Relaxed structures from a DFT study of dicobalt hexacarbonyl tert-butylacetylene adsorbed on bare Cu(111)

They can include metastable forms and reference structures, such as a clean host or a free molecule. Learned potentials proposed many of the starting structures, and made any amorphous part.

A slab (C12Co2Cu108H10O6), relaxed in r2SCAN+rVV10 with the first 54 atoms held:
138
Lattice="13.0813 0 0 -6.5407 11.3288 0 0 0 30" pbc="T T F"
Cu 2.907 0 5
Cu 7.267 0 5
Cu 11.628 0 5
Cu 0.727 1.259 5
Cu 5.087 1.259 5
Cu 9.448 1.259 5
Cu -1.454 2.518 5
Cu 2.907 2.518 5
Cu 7.267 2.518 5
Cu 0.727 3.776 5
Cu 5.087 3.776 5
Cu 9.448 3.776 5
Cu -1.454 5.035 5
Cu 2.907 5.035 5
Cu 7.267 5.035 5
Cu -3.634 6.294 5
Cu 0.727 6.294 5
Cu 5.087 6.294 5
Cu -1.454 7.553 5
Cu 2.907 7.553 5
Cu 7.267 7.553 5
Cu -3.634 8.811 5
Cu 0.727 8.811 5
Cu 5.087 8.811 5
Cu -5.814 10.07 5
Cu -1.454 10.07 5
Cu 2.907 10.07 5
Cu 1.454 0 7.056
Cu 5.814 0 7.056
Cu 10.174 0 7.056
Cu -0.727 1.259 7.056
Cu 3.634 1.259 7.056
Cu 7.994 1.259 7.056
Cu 1.454 2.518 7.056
Cu 5.814 2.518 7.056
Cu 10.174 2.518 7.056
Cu -0.727 3.776 7.056
Cu 3.634 3.776 7.056
Cu 7.994 3.776 7.056
Cu -2.907 5.035 7.056
Cu 1.454 5.035 7.056
Cu 5.814 5.035 7.056
Cu -0.727 6.294 7.056
Cu 3.634 6.294 7.056
Cu 7.994 6.294 7.056
Cu -2.907 7.553 7.056
Cu 1.454 7.553 7.056
Cu 5.814 7.553 7.056
Cu -5.087 8.811 7.056
Cu -0.727 8.811 7.056
Cu 3.634 8.811 7.056
Cu -2.907 10.07 7.056
Cu 1.454 10.07 7.056
Cu 5.814 10.07 7.056
Cu 2.182 1.233 9.106
Cu 6.526 1.228 9.116
Cu 10.896 1.25 9.082
Cu -0.006 2.515 9.081
Cu 4.364 2.484 9.124
Cu 8.707 2.497 9.085
Cu 2.174 3.768 9.085
Cu 6.53 3.755 9.087
Cu 10.891 3.773 9.094
Cu -0.014 5.035 9.102
Cu 4.351 5.021 9.088
Cu 8.721 5.043 9.112
Cu -2.196 6.29 9.112
Cu 2.176 6.285 9.089
Cu 6.538 6.281 9.089
Cu -0.015 7.549 9.108
Cu 4.357 7.539 9.085
Cu -2.193 8.796 9.142
Cu 2.165 8.801 9.093
Cu 6.545 8.796 9.092
Cu -4.347 10.033 9.133
Cu -0.035 10.06 9.129
Cu 4.355 10.059 9.086
Cu -2.184 11.319 9.113
Cu 2.153 11.313 9.109
Cu 6.542 11.321 9.082
Cu -4.344 7.551 9.156
Cu 2.863 0.002 11.144
Cu 0.703 1.271 11.101
Cu 9.461 1.256 11.107
Cu 2.88 2.52 11.117
Cu 7.267 2.523 11.104
Cu 11.627 2.501 11.128
Cu 9.439 3.736 11.104
Cu 0.718 3.764 11.13
Cu 5.066 3.787 11.123
Cu -1.463 4.994 11.127
Cu 2.903 5.017 11.126
Cu 7.219 5.011 11.107
Cu 0.764 6.26 11.113
Cu 5.06 6.283 11.13
Cu 2.905 7.54 11.12
Cu 7.212 7.53 11.133
Cu 0.737 8.83 11.126
Cu 5.063 8.791 11.121
Cu 2.93 10.042 11.111
Cu 7.204 10.059 11.095
Cu 5.067 11.327 11.104
Cu 5.099 1.302 11.239
Cu 9.4 6.257 11.235
Cu -1.41 7.515 11.158
Cu -1.512 10.059 11.187
Cu 0.752 11.314 11.211
Cu -3.703 8.778 11.352
C -2.724 10.334 12.848
C -0.906 7.273 13.124
H 6.891 10.247 13.09
H -3.25 11.276 13.118
Co -0.745 11.148 13.226
C 7.556 0.084 13.295
C 9.355 5.857 13.285
Co -2.698 7.346 13.272
C -3.431 9.205 13.357
H 1.462 0.205 13.646
O 0.152 7.116 13.607
C 5.228 1.428 13.706
H 7.22 7.841 13.738
O 8.571 0.274 13.833
O 8.788 4.984 13.81
C -5.555 10.593 13.928
O 4.94 2.391 14.268
C -4.585 9.49 14.367
C 7.625 8.266 14.664
C -0.669 10.16 14.665
H 6.829 10.812 14.741
C -2.51 7.157 14.98
H 8.159 7.479 15.192
H 6.779 8.563 15.288
H -3.412 10.937 15.511
O -0.591 9.556 15.634
C -3.93 9.99 15.673
O -2.335 6.929 16.088
H -3.216 9.279 16.08
H -4.707 10.151 16.423

A slab (C12Co2Cu108H10O6), relaxed in r2SCAN+rVV10 with the first 54 atoms held:
138
Lattice="13.0813 0 0 -6.5407 11.3288 0 0 0 30" pbc="T T F"
Cu 2.907 0 5
Cu 7.267 0 5
Cu 11.628 0 5
Cu 0.727 1.259 5
Cu 5.087 1.259 5
Cu 9.448 1.259 5
Cu -1.454 2.518 5
Cu 2.907 2.518 5
Cu 7.267 2.518 5
Cu 0.727 3.776 5
Cu 5.087 3.776 5
Cu 9.448 3.776 5
Cu -1.454 5.035 5
Cu 2.907 5.035 5
Cu 7.267 5.035 5
Cu -3.634 6.294 5
Cu 0.727 6.294 5
Cu 5.087 6.294 5
Cu -1.454 7.553 5
Cu 2.907 7.553 5
Cu 7.267 7.553 5
Cu -3.634 8.811 5
Cu 0.727 8.811 5
Cu 5.087 8.811 5
Cu -5.814 10.07 5
Cu -1.454 10.07 5
Cu 2.907 10.07 5
Cu 1.454 0 7.056
Cu 5.814 0 7.056
Cu 10.174 0 7.056
Cu -0.727 1.259 7.056
Cu 3.634 1.259 7.056
Cu 7.994 1.259 7.056
Cu 1.454 2.518 7.056
Cu 5.814 2.518 7.056
Cu 10.174 2.518 7.056
Cu -0.727 3.776 7.056
Cu 3.634 3.776 7.056
Cu 7.994 3.776 7.056
Cu -2.907 5.035 7.056
Cu 1.454 5.035 7.056
Cu 5.814 5.035 7.056
Cu -0.727 6.294 7.056
Cu 3.634 6.294 7.056
Cu 7.994 6.294 7.056
Cu -2.907 7.553 7.056
Cu 1.454 7.553 7.056
Cu 5.814 7.553 7.056
Cu -5.087 8.811 7.056
Cu -0.727 8.811 7.056
Cu 3.634 8.811 7.056
Cu -2.907 10.07 7.056
Cu 1.454 10.07 7.056
Cu 5.814 10.07 7.056
Cu 8.729 0.014 9.127
Cu 2.163 1.249 9.098
Cu 6.545 1.256 9.095
Cu -0.023 2.51 9.108
Cu 4.36 2.51 9.081
Cu 8.738 2.495 9.13
Cu 2.175 3.764 9.092
Cu 6.552 3.758 9.1
Cu 10.895 3.753 9.147
Cu -0.028 5.022 9.121
Cu 4.355 5.024 9.083
Cu 8.73 5.016 9.111
Cu -2.202 6.27 9.118
Cu 2.172 6.277 9.091
Cu 6.538 6.28 9.087
Cu -0.013 7.531 9.094
Cu 4.349 7.539 9.09
Cu 8.724 7.522 9.119
Cu -2.195 8.794 9.085
Cu 2.176 8.807 9.094
Cu 6.532 8.803 9.085
Cu -4.367 10.063 9.078
Cu -0.007 10.057 9.081
Cu 4.356 10.068 9.105
Cu -2.184 11.317 9.084
Cu 6.509 11.32 9.099
Cu 10.882 1.255 9.176
Cu 0.747 1.215 11.118
Cu 5.065 1.25 11.097
Cu 2.918 2.501 11.119
Cu 0.777 3.777 11.112
Cu 5.077 3.758 11.117
Cu 2.921 5.024 11.127
Cu 7.215 5.046 11.107
Cu 0.754 6.302 11.122
Cu 5.069 6.27 11.13
Cu 2.902 7.535 11.126
Cu 7.234 7.548 11.112
Cu -1.467 7.579 11.102
Cu -3.642 8.824 11.117
Cu 0.716 8.799 11.122
Cu 5.078 8.753 11.11
Cu -5.793 10.04 11.093
Cu 2.876 10.034 11.131
Cu -1.473 10.059 11.115
Cu -3.632 11.318 11.128
Cu 0.693 11.291 11.093
Cu -1.41 2.52 11.226
Cu 7.269 2.509 11.15
Cu 9.417 3.759 11.166
Cu -1.441 5.056 11.199
Cu 9.391 6.315 11.245
Cu 5.086 11.247 11.204
Cu 9.419 1.211 11.373
C 8.876 3.137 12.981
H 6.59 0.439 13.077
C -0.641 2.386 13.15
Co 10.123 4.92 13.212
C -1.314 5.601 13.219
C 5.062 10.751 13.245
Co 11.136 1.16 13.281
C 9.203 1.804 13.352
H 7.918 3.49 13.393
C 9.025 6.292 13.459
H 6.419 2.125 13.629
O 0.257 2.985 13.614
H 2.085 10.404 13.644
O -0.382 6.097 13.72
O 5.326 9.725 13.734
C 6.768 1.13 13.92
O 8.436 7.117 14.019
C 8.237 1.095 14.357
C 2.038 10.952 14.594
H 6.127 0.779 14.733
C 10.328 4.419 14.862
C 11.361 1.165 14.996
H 2.987 10.814 15.109
H 1.26 10.486 15.204
H 7.924 2.872 15.595
C 8.294 1.85 15.701
O 10.516 4.167 15.963
O 11.645 1.132 16.105
H 9.296 1.893 16.116
H 7.657 1.335 16.424

The free adsorbate (C12Co2H10O6), relaxed in r2SCAN+rVV10:
30
C12Co2H10O6
C -2.387 -0.897 0.068
C -1.434 0.25 0.433
C -2.055 1.58 -0.019
C -1.219 0.273 1.945
C -0.145 0.051 -0.309
C 0.361 0.034 -1.552
Co 1.13 -1.428 -0.53
C 1.428 -1.922 1.157
O 1.611 -2.244 2.238
C 2.591 -1.891 -1.445
O 3.518 -2.186 -2.043
C 0.082 -2.715 -1.081
O -0.587 -3.558 -1.467
Co 1.59 0.97 -0.378
C 1.084 2.628 -0.61
O 0.781 3.718 -0.777
C 2.096 1.016 1.33
O 2.418 1.039 2.425
C 3.085 1.027 -1.354
O 4.024 1.07 -2.001
H -3.362 -0.721 0.527
H -2.008 -1.852 0.434
H -2.524 -0.969 -1.012
H -2.186 1.606 -1.102
H -3.033 1.704 0.45
H -1.432 2.425 0.276
H -0.772 -0.658 2.294
H -0.566 1.098 2.234
H -2.175 0.402 2.456
H 0.087 0.151 -2.588

A slab (C12Co2Cu108H10O6), relaxed in rev-vdW-DF2 with the first 54 atoms held:
138
Lattice="13.2553 0 0 -6.6277 11.4794 0 0 0 30.399" pbc="T T F"
Cu 2.946 0 5.066
Cu 7.364 0 5.066
Cu 11.783 0 5.066
Cu 0.737 1.276 5.066
Cu 5.155 1.276 5.066
Cu 9.574 1.276 5.066
Cu -1.473 2.551 5.066
Cu 2.946 2.551 5.066
Cu 7.364 2.551 5.066
Cu 0.737 3.826 5.066
Cu 5.155 3.826 5.066
Cu 9.574 3.826 5.066
Cu -1.473 5.102 5.066
Cu 2.946 5.102 5.066
Cu 7.364 5.102 5.066
Cu -3.682 6.378 5.066
Cu 0.737 6.378 5.066
Cu 5.155 6.378 5.066
Cu -1.473 7.654 5.066
Cu 2.946 7.654 5.066
Cu 7.364 7.654 5.066
Cu -3.682 8.928 5.066
Cu 0.737 8.928 5.066
Cu 5.155 8.928 5.066
Cu -5.891 10.204 5.066
Cu -1.473 10.204 5.066
Cu 2.946 10.204 5.066
Cu 1.473 0 7.15
Cu 5.891 0 7.15
Cu 10.309 0 7.15
Cu -0.737 1.276 7.15
Cu 3.682 1.276 7.15
Cu 8.1 1.276 7.15
Cu 1.473 2.551 7.15
Cu 5.891 2.551 7.15
Cu 10.309 2.551 7.15
Cu -0.737 3.826 7.15
Cu 3.682 3.826 7.15
Cu 8.1 3.826 7.15
Cu -2.946 5.102 7.15
Cu 1.473 5.102 7.15
Cu 5.891 5.102 7.15
Cu -0.737 6.378 7.15
Cu 3.682 6.378 7.15
Cu 8.1 6.378 7.15
Cu -2.946 7.654 7.15
Cu 1.473 7.654 7.15
Cu 5.891 7.654 7.15
Cu -5.155 8.928 7.15
Cu -0.737 8.928 7.15
Cu 3.682 8.928 7.15
Cu -2.946 10.204 7.15
Cu 1.473 10.204 7.15
Cu 5.891 10.204 7.15
Cu 2.21 1.246 9.222
Cu 6.61 1.24 9.241
Cu 11.038 1.264 9.199
Cu -0.009 2.546 9.199
Cu 4.421 2.512 9.244
Cu 8.82 2.529 9.2
Cu 2.201 3.815 9.204
Cu 6.615 3.803 9.203
Cu 11.033 3.82 9.209
Cu -0.016 5.098 9.214
Cu 4.407 5.085 9.206
Cu 8.838 5.113 9.235
Cu -2.228 6.375 9.24
Cu 2.205 6.365 9.203
Cu 6.623 6.362 9.207
Cu -0.025 7.648 9.229
Cu 4.412 7.637 9.204
Cu 2.189 8.915 9.209
Cu 6.628 8.908 9.207
Cu -4.406 10.161 9.249
Cu 4.41 10.189 9.203
Cu -2.214 11.465 9.237
Cu 2.175 11.459 9.23
Cu 6.625 11.47 9.195
Cu -4.402 7.65 9.285
Cu -2.225 8.911 9.276
Cu -0.041 10.194 9.256
Cu 0.709 1.281 11.244
Cu 9.583 1.268 11.247
Cu 9.563 3.782 11.245
Cu 0.769 6.332 11.243
Cu 7.291 10.186 11.226
Cu 2.916 2.546 11.264
Cu 11.778 2.527 11.277
Cu 7.364 2.554 11.252
Cu 0.724 3.807 11.279
Cu 5.131 3.833 11.268
Cu -1.482 5.05 11.265
Cu 2.938 5.078 11.276
Cu 7.313 5.074 11.252
Cu 5.123 6.361 11.279
Cu -1.43 7.608 11.33
Cu 2.936 7.633 11.27
Cu 7.303 7.625 11.281
Cu 0.743 8.938 11.268
Cu 5.125 8.902 11.271
Cu 2.964 10.169 11.255
Cu -3.733 11.473 11.283
Cu 5.129 11.471 11.252
Cu 5.165 1.317 11.395
Cu 9.525 6.339 11.405
Cu -1.544 10.188 11.353
Cu 0.758 11.457 11.376
Cu -3.771 8.897 11.52
C -2.757 10.5 13.026
C -0.956 7.411 13.333
H 7.042 10.492 13.254
H -3.272 11.456 13.291
Co -0.773 11.307 13.405
C 7.631 0.07 13.483
C 9.495 5.971 13.483
Co -2.763 7.496 13.458
C -3.483 9.378 13.532
O 0.096 7.256 13.842
H 1.542 0.272 13.86
C 5.307 1.455 13.894
H 7.31 8.05 13.898
O 8.647 0.245 14.039
O 8.945 5.087 14.021
C -5.586 10.808 14.117
O 5.043 2.422 14.476
C -4.636 9.678 14.549
C 7.724 8.464 14.836
C -0.699 10.335 14.868
H -6.296 11.024 14.931
C -2.591 7.316 15.181
H 8.246 7.656 15.36
H 6.875 8.77 15.466
H -3.448 11.116 15.711
O -0.608 9.757 15.861
C -3.977 10.164 15.865
O -2.416 7.08 16.296
H -3.266 9.44 16.276
H -4.762 10.329 16.619

A slab (C12Co2Cu108H10O6), relaxed in vdW-DF2 with the first 54 atoms held:
138
Lattice="13.7917 0 0 -6.8958 11.9439 0 0 0 31.629" pbc="T T F"
Cu 3.065 0 5.271
Cu 7.662 0 5.271
Cu 12.259 0 5.271
Cu 0.766 1.327 5.271
Cu 5.363 1.327 5.271
Cu 9.961 1.327 5.271
Cu -1.533 2.655 5.271
Cu 3.065 2.655 5.271
Cu 7.662 2.655 5.271
Cu 0.767 3.981 5.271
Cu 5.363 3.981 5.271
Cu 9.961 3.981 5.271
Cu -1.533 5.308 5.271
Cu 3.065 5.308 5.271
Cu 7.662 5.308 5.271
Cu -3.831 6.636 5.271
Cu 0.766 6.636 5.271
Cu 5.363 6.636 5.271
Cu -1.533 7.963 5.271
Cu 3.065 7.963 5.271
Cu 7.662 7.963 5.271
Cu -3.831 9.289 5.271
Cu 0.767 9.289 5.271
Cu 5.363 9.289 5.271
Cu -6.13 10.617 5.271
Cu -1.533 10.617 5.271
Cu 3.065 10.617 5.271
Cu 1.533 0 7.439
Cu 6.13 0 7.439
Cu 10.726 0 7.439
Cu -0.766 1.327 7.439
Cu 3.831 1.327 7.439
Cu 8.428 1.327 7.439
Cu 1.533 2.655 7.439
Cu 6.13 2.655 7.439
Cu 10.726 2.655 7.439
Cu -0.766 3.981 7.439
Cu 3.831 3.981 7.439
Cu 8.428 3.981 7.439
Cu -3.065 5.308 7.439
Cu 1.533 5.308 7.439
Cu 6.13 5.308 7.439
Cu -0.767 6.636 7.439
Cu 3.831 6.636 7.439
Cu 8.428 6.636 7.439
Cu -3.065 7.963 7.439
Cu 1.533 7.963 7.439
Cu 6.13 7.963 7.439
Cu -5.363 9.289 7.439
Cu -0.767 9.289 7.439
Cu 3.831 9.289 7.439
Cu -3.065 10.617 7.439
Cu 1.533 10.617 7.439
Cu 6.13 10.617 7.439
Cu 2.296 1.29 9.578
Cu 6.874 1.277 9.618
Cu 11.479 1.303 9.562
Cu -0.015 2.639 9.563
Cu 4.602 2.597 9.617
Cu 9.17 2.619 9.56
Cu 2.29 3.959 9.571
Cu 6.879 3.951 9.566
Cu 11.471 3.962 9.562
Cu -0.016 5.292 9.565
Cu 4.582 5.28 9.574
Cu 9.198 5.329 9.616
Cu -2.324 6.636 9.63
Cu 2.294 6.614 9.564
Cu 6.887 6.609 9.571
Cu -0.054 7.948 9.617
Cu 4.584 7.935 9.574
Cu 2.268 9.264 9.57
Cu 6.887 9.251 9.563
Cu -4.586 10.546 9.614
Cu 4.58 10.59 9.568
Cu -2.304 11.909 9.623
Cu 2.239 11.907 9.611
Cu 6.884 11.925 9.556
Cu -4.574 7.962 9.686
Cu -2.316 9.271 9.72
Cu -0.068 10.602 9.663
Cu 7.563 10.572 11.65
Cu 0.724 1.313 11.692
Cu 9.97 1.303 11.686
Cu 3.034 2.623 11.718
Cu 12.25 2.602 11.736
Cu 7.665 2.66 11.696
Cu 0.757 3.931 11.738
Cu 9.95 3.919 11.682
Cu 5.335 3.972 11.729
Cu -1.527 5.202 11.677
Cu 3.058 5.259 11.739
Cu 7.603 5.271 11.705
Cu 0.809 6.551 11.673
Cu 5.323 6.601 11.743
Cu 3.047 7.918 11.732
Cu 7.581 7.916 11.733
Cu 5.32 9.241 11.734
Cu 0.775 9.272 11.703
Cu 3.076 10.556 11.706
Cu -3.925 11.923 11.681
Cu 5.325 11.912 11.712
Cu 5.389 1.364 11.854
Cu 9.908 6.604 11.907
Cu -1.496 7.876 11.858
Cu -1.631 10.61 11.936
Cu 0.771 11.898 11.881
Cu -3.959 9.218 12.11
C -2.865 10.864 13.633
H -6.246 10.994 13.895
H -3.328 11.829 13.86
C -1.052 7.647 13.99
C 7.909 0.213 14.124
Co -0.766 11.784 14.074
C 10.025 6.175 14.182
Co -2.883 7.8 14.171
C -3.574 9.776 14.19
O 0.009 7.448 14.451
H 1.763 0.265 14.552
O 8.938 0.475 14.613
O 9.526 5.222 14.635
H 7.689 8.522 14.622
C 5.443 1.427 14.67
C -5.662 11.282 14.777
O 5.098 2.374 15.239
C -4.727 10.124 15.231
C 8.13 8.924 15.54
C -0.642 10.661 15.488
H -6.379 11.5 15.573
C -2.716 7.684 15.946
H 8.637 8.109 16.053
H 7.312 9.255 16.185
O -0.54 10.017 16.439
H -3.505 11.549 16.385
C -4.046 10.614 16.551
H -3.349 9.889 16.963
O -2.537 7.478 17.067
H -4.817 10.8 17.303
